rubidium sodium lead arsenide (RbNaPb2As2) (P3m1, #156), (11-20) slab, 6.4-Å-thick slab
functional: AM05
computed E_gap: 0.5 eV

Y3PSe2, (10-10) slab, thickness ≈ 14 Å, indexed as {211} in the underlying cubic cell, Sc substituted for the outermost Y
functional: PBEsol
computed E_gap: 0.0 eV

(100) GaAl4N2P3 surface (I-4m2, #119), 5.4-Å-thick slab
functional: HISS
remark: doubtful: so small a gap may close between the k-points
computed E_gap: 0.1 eV

CaPtGa2 (Cmcm)
functional: WC
computed E_gap: 0.0 eV

RhAs (Pnma)
functional: PBEsol
computed E_gap: 0.0 eV
experiment: band gap 0 eV (B31, a metal, no gap)

AgCu2 (P-3m1), (11-20) surface, 5.4 Å film
functional: r²SCAN
computed E_gap: 0.0 eV

alpha-ruthenium(III) iodide (R-3, #148)
functional: PBEsol+DMFT
computed E_gap: 0.0 eV

(100) Pd8SbP2 surface (C2/m, #12), 10.6-Å-thick slab
functional: HSEsol
computed E_gap: 0.0 eV

ZrICl (C2/m, #12)
functional: HSE06+D3
computed E_gap: 1.1 eV

Ca4Cd2AsPSb2 (Cm)
functional: HSE06
computed E_gap: 1.4 eV

Fe-Pd-Ni compound FePd2Ni5 (I4/mmm, #139), (100) slab, 9.1-Å-thick slab
functional: HSE12s
computed E_gap: 0.0 eV

IrPt2Al4 (C2/m)
functional: HSEsol
computed E_gap: 0.0 eV